{"formula": "Zn₂BiSb₃", "sg": "P2₁/c", "xc": "phonons at Γ and the response to a field (r2SCAN)", "static dielectric constant εs (AMSET input)": 17.4, "effective POP energy [meV]": 14}